gas-phase abstraction from W(CH$_{3}$)$_{6}$ by NH$_{2}$ to form W(CH$_{2}$)(CH$_{3}$)$_{5}$ and NH$_{3}$ by PBE0-D3(BJ)//ωB97X-D3(BJ) (remark: the same calculation in ωB97M-V missed its lab check on activation energies) -> enthalpy of activation at 298 K (doublet pathway, from separated reactants) 1.3 kJ/mol
Al(CH$_{3}$CH(CH$_{3}$)O)(CH$_{3}$)$_{2}$(g) + CH$_{3}$CH$_{2}$OH(g) → Al(CH$_{3}$CH$_{2}$O)(CH$_{3}$)$_{2}$(g) + CH$_{3}$CH(CH$_{3}$)OH(g) by PW6B95-D3(BJ)//ωB97X-D3(BJ) (remark: the same calculation in ωB97M-V missed its lab check on activation energies; the saddle lies below the separated products) -> singlet TS enthalpy relative to isolated reactants (T = 298 K) -63.4 kJ/mol
gas-phase formation of SiH(CH$_{3}$)$_{3}$ and GeH$_{3}$CH$_{3}$ from Si(CH$_{3}$)$_{4}$ and GeH$_{4}$ via ligand exchange by ωB97M-V//ωB97X-D3(BJ) (remark: not checked against measurements) -> singlet TS enthalpy relative to isolated reactants (T = 298 K) 338.6 kJ/mol
the gas-phase protolysis SiHCl3 + (CH3)3CNH2 → SiHCl2NHC(CH3)3 + HCl by PW6B95-D3(BJ)//ωB97X-D3(BJ) (remark: the same calculation in ωB97M-V missed its lab check on activation energies) -> singlet TS enthalpy relative to isolated reactants (T = 298 K) 28.3 kJ/mol
the gas-phase protolysis Ti(CH3CH(CH3)O)4 + HCl → Ti(CH3CH(CH3)O)3Cl + CH3CH(CH3)OH by PW6B95-D3(BJ)//ωB97X-D3(BJ) (remark: the same calculation in ωB97M-V missed its lab check on activation energies; the saddle lies below the separated products) -> singlet TS enthalpy relative to isolated reactants (T = 298 K) -28.0 kJ/mol
the gas-phase protolysis Ta(CH3)3Cl2 + HI → Ta(CH3)2Cl2I + CH4 by PW6B95-D3(BJ)//ωB97X-D3(BJ) (remark: the same calculation in ωB97M-V missed its lab check on activation energies) -> singlet TS enthalpy relative to isolated reactants (T = 298 K) 25.7 kJ/mol
gas-phase protolysis TiCpCl3 + HCOOH → Ti(HCOO)Cl3 + CpH by ωB97M-V//ωB97X-D3(BJ) (remark: this method missed its lab check on activation energies) -> singlet TS enthalpy relative to isolated reactants (T = 298 K) 136.6 kJ/mol
gas-phase abstraction from ScCl$_{3}$ by GeH$_{3}$ to form ScCl$_{2}$ and GeH$_{3}$Cl by PBE0-D3(BJ)//ωB97X-D3(BJ) (remark: the same calculation in ωB97M-V missed its lab check on activation energies; the saddle lies below the separated products) -> enthalpy of activation at 298 K (doublet pathway, from separated reactants) 0.5 kJ/mol
Al(C$_{2}$H$_{5}$)$_{2}$(OH) + H$_{2}$O → Al(C$_{2}$H$_{5}$)(OH)$_{2}$ + C$_{2}$H$_{6}$ (gas-phase protonolysis) by PBE0-D3(BJ)//ωB97X-D3(BJ) (remark: the same calculation in ωB97M-V missed its lab check on activation energies) -> singlet TS enthalpy relative to isolated reactants (T = 298 K) -20.5 kJ/mol
protolytic cleavage of a ligand from RuF5 by CH3CH(CH3)OH yielding Ru(CH3CH(CH3)O)F4 and HF in the gas phase by PW6B95-D3(BJ)//ωB97X-D3(BJ) (remark: the same calculation in ωB97M-V missed its lab check on activation energies; the saddle lies below the separated products) -> 298 K activation enthalpy along the spin-quartet route from the free reactants -92.1 kJ/mol
gas-phase ligand exchange MoH2(EtCp)2 + Al(CH3)3 → MoH(EtCp)2(CH3) + AlH(CH3)2 by PW6B95-D3(BJ)//ωB97X-D3(BJ) (remark: not checked against measurements) -> singlet TS enthalpy relative to isolated reactants (T = 298 K) 125.3 kJ/mol
gas-phase abstraction Ir(acac)3 + H → Ir(CH3C(O)CHC(CH2)O)(acac)2 + H2, acac: acetylacetonate by r²SCAN-D4//ωB97X-D3(BJ) (remark: the same calculation in ωB97M-V missed its lab check on activation energies) -> enthalpy of activation at 298 K (doublet pathway, from separated reactants) -5.3 kJ/mol
SiF$_{3}$CH$_{3}$ + HF → SiF$_{4}$ + CH$_{4}$ (gas-phase protonolysis) by CCSD(T)//ωB97X-D3(BJ) (remark: the same calculation in ωB97M-V missed its lab check on activation energies) -> singlet TS enthalpy relative to isolated reactants (T = 298 K) 156.9 kJ/mol
the gas-phase abstraction Ti(CH3CH(CH3)O)4 + CH3 → Ti(CH3CH(CH3)O)3(CH3C(CH3)O) + CH4 by r²SCAN-D4//ωB97X-D3(BJ) (remark: the same calculation in ωB97M-V missed its lab check on activation energies) -> enthalpy of activation at 298 K (doublet pathway, from separated reactants) 8.1 kJ/mol
the gas-phase oxidative addition RhH(CO)3 + Cl2 → RhHCl2(CO)3 by PBE0-D3(BJ)//ωB97X-D3(BJ) (remark: the same calculation in ωB97M-V missed its lab check on activation energies; spin-contaminated) -> singlet TS enthalpy relative to isolated reactants (T = 298 K) 67.0 kJ/mol
gas-phase formation of TaH$_{4}$Cl and SiH$_{3}$Cl from TaH$_{3}$Cl$_{2}$ and SiH$_{4}$ via ligand exchange by CCSD(T)//ωB97X-D3(BJ) (remark: not checked against measurements; the saddle lies below the separated products; its basis overbinds saddles with such heavy atoms, so the barrier is probably too low) -> singlet TS enthalpy relative to isolated reactants (T = 298 K) 79.7 kJ/mol